First-principles data

Calculations on an O atom (bonded to 3 In and 1 Ga; 2.77 Å from the defect) at an O vacancy (charge 0; the missing O was bonded to 2 Ga and 3 Zn; nearest metals Zn at 1.7 Å, Ga at 1.7 Å, Ga at 2.3 Å, Zn at 2.4 Å and Zn at 2.5 Å) in low-density amorphous InGaZnO₄ (5.53 g/cm³) with LAK on r2SCAN geometries (remark: such values missed their lab check; a learned potential made the glass) yield a ¹⁷O QCC (C_Q) of -2.46 MHz.